PBE0-D3(BJ)//ωB97X-D3(BJ) run on gas-phase ion-pair formation e⁻ + YH(tBu)2 → YH(tBu)⁺ + tBu⁻ + e⁻ (remark: not checked against measurements) finished: thermochemical threshold energy at 0 K = 7.97 eV
HSE06 on r2SCAN geometries run on indium gallium oxide (amorphous, 1 In per 2 Ga), O atom (bonded to 3 Ga; 3.76 Å from the defect) at interstitial H (charge -1; as a hydroxyl; nearest metals In at 2.5 Å, In at 2.5 Å, Ga at 2.5 Å, Ga at 2.6 Å and In at 2.6 Å) (remark: such values missed their lab check; a learned potential made the glass; metals trap two of the electrons, and in HSE06 such forms are almost never as stable as charge +1) finished: quadrupole coupling C_Q of ¹⁷O = 4.34 MHz
r2SCAN+rVV10 run on polar Pca2₁ HfO₂ containing Ag on 6.25% of cation sites together with compensating O-site vacancies on 4.69% of O sites, cell relaxed to zero stress, single Hf₃₀Ag₂O₆₁ SQS, all units switched together through Pbcm, oxygen penetrating the cation planes finished: volume per cation site (at the transition state) = 32.92 Å³, calculated band gap (at the transition state) = 2.65 eV
HISS run on cubic gallium(III) phosphide, Zr on the Ga site (Zr_Ga), spin state with total moment 0 μB for defect charge +1 and 1 μB for defect charge 0 finished: mass-weighted displacement ΔQ between the charge states (+1/0) = 1.13 amu^½ Å, largest displacement of an atom between the charge states (+1/0) = 0.04 Å
PW6B95-D3(BJ)//ωB97X-D3(BJ) run on gas-phase abstraction from TaCl₅ by GeH₃ to form TaCl₄ and GeH₃Cl (remark: the same calculation in ωB97M-V missed its lab check on transition metals' reaction enthalpies; strong spin-orbit coupling is left out) finished: reaction enthalpy at 298 K = -54.9 kJ/mol
LAK on r2SCAN geometries run on wz-CdSe (P6_3mc) with 1.39% Br substitution on the Se sublattice, 2.4×10²⁰ cm⁻³, ordered doping with neutral centers, lattice parameters constrained to undoped r2SCAN+rVV10 values, excluding spin-orbit coupling (remark: not checked against measurements) finished: number of free electrons per dopant = 1
ωB97M-V/SMD//B3LYP-D4 with no outer waters run on aqueous [Cu(C6H5N3)2(H2O)]⁺, T-shaped, singlet, ligand bound by 2 ring N, protonated at ring N ×2; ligand, in any protonation state: benzotriazole finished: HOMO energy = -9.044 eV, LUMO energy (may be a diffuse state) = 0.168 eV, continuum solvation energy = -215.4 kJ/mol, dipole moment (about the center of mass) = 2.45 D
DFT (r2SCAN) run on a-In-Zn-O (In:Zn = 1:1) containing an F_i defect (remark: a learned potential made the glass; not checked against measurements; a lower hop is often missed; one hop doesn't show how mobile it is) finished: standard deviation over sites of the lowest single-hop barrier (charge -1, F moves to another place) = 0.43 eV
HSE06 on r2SCAN geometries run on amorphous InGaZnO4 (cooled at 3 K/ps), Zn atom (bonded to 5 O; to 4 O without the defect; 3.99 Å from the defect) at interstitial H (charge +1; as a hydroxyl; nearest metals Ga at 2.3 Å, Ga at 2.6 Å, In at 2.8 Å, Zn at 2.9 Å and In at 3.0 Å) (remark: such values missed their lab check; a learned potential made the glass; includes a lasting rearrangement of the glass) finished: quadrupole coupling C_Q of ⁶⁷Zn = -16.8 MHz
r2SCAN+rVV10 run on unsupported 6-cation-layer (001) slab cleaved from ferroelectric o-ZrO₂ (Pca21), polar axis along c, 1×2 cell of 53 Å² with 2 Gd on Zr sites in the middle layers, 1 O vacancy, and 2 each of OH⁻ added on the positive face and H⁺ on the negative face (remark: not checked against measurements; the doped film is only metastable; includes a rearrangement of a face; sensitive to the arrangement of H; its sign can depend on which middle layer the dopants took) finished: change on doping in the vacuum-level step (polarization's positive face minus polarization's negative face) = -1.40 eV
DD-PBE0 on r2SCAN geometries run on interstitial W impurity in carbon-doped silicon oxide (SiCOH) with 2 CH3 per 3 Si, in charge state +2, EF = (E_VBM + E_CBM)/2, averaged over the most favourable site per cell (remark: not checked against measurements; the glass is a bond-switching model) finished: solution energy (against a free W atom) = -0.99 eV
hybrid DFT (HSE06) run on HfZrO4 (Pc), Sc on Hf's site next to Ti on Hf's site, polar orthorhombic phase, Hf and Zr in alternate (001) planes, charge 0, spin 1/2, about C1 symmetry, nucleus: Hf with 7 O at 2.02 to 2.41 Å, 4.68 Å from the atom with the most spin (remark: hardly checked against measurements for such a metal; a lower, rearranged state exists; the isotropic part lacks core polarization) finished: isotropic ¹⁷⁷Hf hyperfine coupling a = 0.48 MHz, axial ¹⁷⁷Hf hyperfine coupling b (A∥ = a + 2b) = 0.90 MHz
PBE0-D3(BJ)//ωB97X-D3(BJ) run on the gas-phase dissociative ionization e⁻ + BMe3(OMe2) → BMe2(OMe2) + CH3⁺ + 2 e⁻ (remark: not checked against measurements) finished: thermochemical threshold energy at 0 K = 14.04 eV
r2SCAN+rVV10 run on hydroxylated bixbyite-type In₂O₃(111) (3.4 bridging OH nm⁻²), band of the antisymmetric Hf-Cl stretch of Cl bonded to Hf (mixed with the antisymmetric In-O stretch of OH bonded to three In; the lower in wavenumber of 2 such; one mode per cell) at the reacting site after the step O-H* + HfCl4 → O-HfCl3* + HCl, 1.8 nm² surface cell (remark: the product may have lower forms) finished: mean length of the stretching bonds = 2.426 Å, Cartesian force constant between the bond's two atoms (along the bond) = 8.0 eV/Å²
PBEsol ΔSCF on r2SCAN+rVV10 geometries run on pristine (001) facet of C54-type TiSi₂, O atom (bonded to C, and to Ti of the surface; one of 4 alike) of intact adsorbed dicobalt hexacarbonyl tert-butylacetylene, adsorbate coverage of 0.64 per nm² (remark: not checked against measurements; the thin slab distorts; the surface is metastable, as it has a lower form; partly dissociated, with a bond stretched by over 18%) finished: core-level O 1s binding-energy shift (relative to O bonded to C in gaseous CCTBA, after adding the adsorbate-free surface's work function) = -4.84 eV
HSE06 on r2SCAN geometries run on amorphous oxide with a metal composition of In:Ga:Zn = 5:1:6, O atom (bonded to 2 In and 2 Zn; 3.59 Å from the defect) (the higher in coupling of 2 such) at interstitial H (charge -1; as a hydroxyl; nearest metals Zn at 2.3 Å, Zn at 2.4 Å, Zn at 2.5 Å, In at 2.5 Å and Zn at 2.8 Å) (remark: such values missed their lab check; a learned potential made the glass; it may ionize in a larger cell; metals trap two of the electrons, and in HSE06 such forms are almost never as stable as charge +1) finished: quadrupole coupling C_Q of ¹⁷O = 2.76 MHz